triclinic AlInGa6N8 (aluminum indium gallium nitride) (space group P1) | HSE03 (remark: doubtful: it includes the strain energy of another functional's geometry) | excess enthalpy over a mechanical mixture of Cm InGa3N4 and Cm AlGa3N4: 1.081 meV/atom